Computed values

Within r²SCAN, F_Te in cadmium telluride (charge state +1) (remark: such values missed their lab check, which had only other elements) is found to have an initial-state Cd 3d binding-energy shift from the perfect crystal (one atom 5.3 Å from the defect's centre) of 0.22 eV and an initial-state Te 3d binding-energy shift from the perfect crystal (mean over 4 atoms 5.4 Å from the defect's centre) of 0.36 eV.